Simulation summary

DD-PBE0 on HSE06 geometries run on β-Ga2O3 [C2/m], Be on Ga's site, charge +1, spin 1, on the Ga site with 4 O at a mean 1.84 Å, about C1 symmetry, nucleus: Ga with 4 O at 1.81 to 1.93 Å, 3.37 Å from the atom with the most spin (remark: a lower, rearranged state exists; the isotropic part lacks core polarization) finished: isotropic hyperfine parameter a(⁶⁹Ga) = -33.0 MHz, axial hyperfine coupling constant b of ⁶⁹Ga (with A∥ = a + 2b) = -0.57 MHz